The (010) surface of Se<sub>3</sub>Zr<sub>2</sub> (No. 12) was studied in r²SCAN, where its γ<sub>surf</sub> equals 0.55 J m⁻². BaO<sub>7</sub>SrTa<sub>2</sub> (No. 71) was studied in HSE06, where its magnetization M equals 0.00 Bohr magnetons per atom. Within G0W0 with spin-orbit coupling, Bi<sub>2</sub>S<sub>3</sub> (No. 166) is found to have a theoretical energy band gap of 0.66 eV. In experiments on Bi2S3 (phase not stated), the band gap is 1.3 eV (direct, approximate). The (100) surface of Ni<sub>4</sub>O<sub>24</sub>Ta<sub>7</sub>V (No. 1) (slab: large) was studied in the study of adsorption in HSE06+D4 (starting from r²SCAN's structures) (remark: on one of two sides that nearly tie), where its CO adsorption energy (HSE06+D4) equals -0.72 eV.